ωB97M-V//ωB97X-D3(BJ) predicts that dissociative ionization of gas-phase AsFBr by electron impact to give AsF⁺ + Br + 2e⁻ (remark: not checked against measurements) has a thermochemical onset at 0 K of 11.90 eV.
ωB97M-V//ωB97X-D3(BJ) gives the fragmentation of gaseous SiFClBr$_{2}$⁺ to SiClBr$_{2}$⁺ and a neutral F atom (remark: not checked against measurements) a dissociation energy at 0 K of 3.43 eV.
ωB97X-D3(BJ) gives gaseous CrOF⁻ (quintet, anion of: fluorooxochromium) an ω$_{harm}$ (mode 1 of 3, numbered by increasing wavenumber) of 158 cm⁻¹, an ω$_{harm}$ (mode 2 of 3, numbered by increasing wavenumber) of 539 cm⁻¹ and an ω$_{harm}$ (mode 3 of 3, numbered by increasing wavenumber) of 884 cm⁻¹.
DD-PBE0 on HSE06 geometries gives the N–N complex (N$_{i}$–N$_{i}$) in 4H-CSi (4H polytype, charge +1, spin 1/2, about C1 symmetry, nucleus: Si with 4 C at 1.85 to 1.90 Å, 2.78 Å from the atom with the most spin) (remark: this charge is never the stable one) an atomic spin population (Voronoi partitioning) of 0.064 electrons.
B2GP-PLYP-D3(BJ)//ωB97X-D3(BJ) predicts that gaseous CoH(CO)2 (name: dicarbonylhydridocobalt) (remark: not checked against measurements) has a vertical IP of 8.64 eV and an EA_v of 0.71 eV.
HSE06 ΔSCF on r2SCAN geometries gives an O atom (of a hydroxyl; neighbours Ga at 1.95 Å (which has 5 O), In at 2.14 Å (6 O); H at 0.982 Å; 0.98 Å from the defect) at interstitial H (charge +1; as a hydroxyl; nearest metals Ga at 2.3 Å, Ga at 2.7 Å, In at 2.8 Å, Zn at 2.9 Å and In at 3.0 Å) in amorphous InGaZnO4 (cooled at 3 K/ps) (remark: a learned potential made the glass; includes a lasting rearrangement of the glass; without the cell's charged background, about 0.2 eV higher per unit of positive charge) an O 1s core-level binding energy shift relative to the O average in the defect-free film of 0.88 eV.
rev-vdW-DF2 gives a 3-atom Mo cluster on α-cristobalite SiO$_{2}$(101) at 4.9 F nm⁻² (lowest form found, unreacted with the surface) (remark: the same calculation in r2SCAN+rVV10 missed its lab check; rests on an intact structure that is metastable against reacting with the surface; the program warned about an electronic state; the flat form isn't level) an energy gain per atom on clustering of isolated adatoms (positive if clustering is favorable) of 2.55 eV, a ΔE for detaching one adatom to infinite separation on the surface of 3.29 eV, a ΔE per atom relative to bulk metal of 4.01 eV and an E$_{b}$ = (E$_{slab}$ + n E$_{atom}$ − E$_{cluster}$/slab)/n of 2.75 eV.
r2SCAN-D4//ωB97X-D3(BJ) gives the gas-phase DEA reaction GeH$_{2}$Cl$_{2}$ + e⁻ → GeHCl$_{2}$⁻ + H (remark: not checked against measurements) a thermochemical onset at 0 K of 0.36 eV.
HSE06+rVV10 on r2SCAN+rVV10 geometries predicts that single Rh adatom on a free-standing pristine 1T-HfS$_{2}$ monolayer (where it lands, in a periodic sheet of 48 atoms) has an E$_{HOMO}$ − E$_{vac}$ (atom side) of -6.26 eV and an E$_{LUMO}$ vs. vacuum level on the side with the atom of -4.91 eV.
LAK + Boltzmann transport with a constant relaxation time gives In$_{2}$NiY (Cmcm, #63) (r2SCAN structure, axes a < c < b) (remark: the same calculation in r2SCAN missed its lab check on Hall coefficients for a constant mean free path) an initial slope dρ_H/dB of the ordinary Hall resistivity for B ∥ a at 295 K (negative if electron-like) of 1.43 ×10⁻¹⁰ m³/C, an ordinary Hall coefficient for B ∥ b and ω$_{cτ}$ ≪ 1 at 295 K (R$_{H}$ < 0 for electrons) of 2.79 ×10⁻¹⁰ m³/C, a low-field ordinary Hall coefficient R$_{H}$ at 295 K for B ∥ c of 4.22 ×10⁻¹⁰ m³/C and an ordinary ⟨R$_{H}$⟩ (295 K, B → 0, orientation average) of 2.81 ×10⁻¹⁰ m³/C.
rev-vdW-DF2 gives the (011) surface of Ni2Si (Pnma) (outer planes as cut: Ni2/Ni2/Si2/Si2 at depths of 0.0/0.9/1.0/1.9 Å, axes: 5.0 × 3.7 × 7.0 Å) (remark: not checked against measurements) a workfunction of 4.83 eV. Experiment gives Ni2Si (Pnma) a work function of 4.94 eV.
PBE0-D3(BJ)//ωB97X-D3(BJ) gives the gas-phase dissociative ionization e⁻ + MoCl3I → MoCl3⁺ + I + 2 e⁻ (remark: not checked against measurements) a thermochemical onset at 0 K of 11.17 eV.